According to non-spin-polarized r2SCAN+rVV10//rev-vdW-DF2, the reaction CHCHCHC* → CHCHCH* + C* on tetragonal MoSi2(112) (remark: the same calculation in rev-vdW-DF2 missed its lab check; these minima needn't be the lowest) has an Ea (forward, from the last local minimum before the TS) of 1.632 eV and a reverse barrier from the local minimum just after the transition state of 0.768 eV.
At the non-spin-polarized r2SCAN+rVV10//rev-vdW-DF2 level, the reaction H2* + Cl* → HCl* + H* on Mo3Si(110) (remark: the same calculation in rev-vdW-DF2 missed its lab check; these minima needn't be the lowest) shows an Ea (forward, from the last local minimum before the TS) of 1.044 eV and a reverse barrier from the local minimum just after the transition state of 0.054 eV.
At the non-spin-polarized r2SCAN+rVV10//rev-vdW-DF2 level, Ti(CH2)(CH3)* → Ti(CH3)* + CH2* on Al3Ti(110) (remark: the same calculation in rev-vdW-DF2 missed its lab check; these minima needn't be the lowest) shows an Ea (forward, from the last local minimum before the TS) of 0.547 eV and a reverse barrier from the local minimum just after the transition state of 0.005 eV.
According to non-spin-polarized r2SCAN+rVV10//rev-vdW-DF2 in VASP, the reaction CH2N(CH2)CHCH* → CH2NCH2* + C2H2* on δ-Ni2Si(100) (remark: the same calculation in rev-vdW-DF2 missed its lab check; these minima needn't be the lowest) has an Ea (forward, from the last local minimum before the TS) of 1.053 eV and a reverse barrier from the local minimum just after the transition state of 0.994 eV.
At the non-spin-polarized r2SCAN+rVV10//rev-vdW-DF2 level, the reaction COH* → OH* + C* on NiSi(111) (remark: the same calculation in rev-vdW-DF2 missed its lab check; these minima needn't be the lowest) shows an Ea (forward, from the last local minimum before the TS) of 0.169 eV and a reverse barrier from the local minimum just after the transition state of 1.319 eV.
According to non-spin-polarized r2SCAN+rVV10//rev-vdW-DF2 in VASP, the decomposition of adsorbed cyclic CH(O)CHCHCHCH to adsorbed cyclopentadienyl and adsorbed atomic oxygen on the (111) surface of iridium (remark: the same calculation in rev-vdW-DF2 missed its lab check; these minima needn't be the lowest) has an Ea (forward, from the last local minimum before the TS) of 1.056 eV and a reverse barrier from the local minimum just after the transition state of 1.546 eV.
At the non-spin-polarized r2SCAN+rVV10//rev-vdW-DF2 level, the reaction CH3CH* → CH3C* + H* on HfSi(210) (remark: the same calculation in rev-vdW-DF2 missed its lab check; these minima needn't be the lowest) shows an Ea (forward, from the last local minimum before the TS) of 1.153 eV and a reverse barrier from the local minimum just after the transition state of 0.784 eV.
At the non-spin-polarized r2SCAN+rVV10//rev-vdW-DF2 in VASP level, the reaction MoO2Br2* → MoO2Br* + Br* on Mo(111) (remark: the same calculation in rev-vdW-DF2 missed its lab check; these minima needn't be the lowest) shows an Ea (forward, from the last local minimum before the TS) of 0.079 eV and a reverse barrier from the local minimum just after the transition state of 0.004 eV.
According to non-spin-polarized r2SCAN+rVV10//rev-vdW-DF2 in VASP, cleavage of adsorbed CNH into adsorbed CN and H on TiN(100) (remark: the same calculation in rev-vdW-DF2 missed its lab check; these minima needn't be the lowest) has an Ea (forward, from the last local minimum before the TS) of -0.007 eV and a reverse barrier from the local minimum just after the transition state of 0.678 eV.
At the non-spin-polarized r2SCAN+rVV10//rev-vdW-DF2 in VASP level, the reaction CH3* → CH2* + H* on tetragonal WSi2(112) (remark: the same calculation in rev-vdW-DF2 missed its lab check; these minima needn't be the lowest) shows an Ea (forward, from the last local minimum before the TS) of 1.519 eV and a reverse barrier from the local minimum just after the transition state of 0.156 eV.
At the non-spin-polarized r2SCAN+rVV10//rev-vdW-DF2 in VASP level, cleavage of adsorbed C2H5 into adsorbed C2H4 and H on CoAl(110) (remark: the same calculation in rev-vdW-DF2 missed its lab check; these minima needn't be the lowest) shows an Ea (forward, from the last local minimum before the TS) of 0.058 eV and a reverse barrier from the local minimum just after the transition state of 0.665 eV.
According to non-spin-polarized r2SCAN+rVV10//rev-vdW-DF2 in VASP, the reaction Mo(NH)(OH)Cl2* → Mo(OH)Cl2* + NH* on β-Mo2N(001) (remark: the same calculation in rev-vdW-DF2 missed its lab check; these minima needn't be the lowest) has an Ea (forward, from the last local minimum before the TS) of 1.436 eV and a reverse barrier from the local minimum just after the transition state of 1.051 eV.